Calculated properties

| formula | symmetry | case | theory | remark | result |
|---|---|---|---|---|---|
| FeB-type HfSi (001) surface | - | t_film = 7.9 Å | PBE | - | mean distance to the nearest neighbour 2.560 Å; distance between the film's outermost nuclei 6.841 Å; shortest distance between two atoms 2.430 Å |
| In2 Mg1 Sb1 (010) surface | Cm | t_film = 8.2 Å | PBE+D3(BJ) | doubtful: it includes the strain energy of another functional's geometry | surface energy 0.59 J/m2 |